* V2TiSi6 [C222]: r2SCAN meta-GGA ΔHf -0.48 eV atom⁻¹
* Nb2Te2Se [P21/m]: r2SCAN+rVV10 ΔHf -0.66 eV atom⁻¹
* pyrochlore manganese pyroantimonate: r2SCAN meta-GGA ΔHf -1.68 eV atom⁻¹
* Ti3Re2Pt [P4/mmm]: r2SCAN meta-GGA ΔHf -0.71 eV atom⁻¹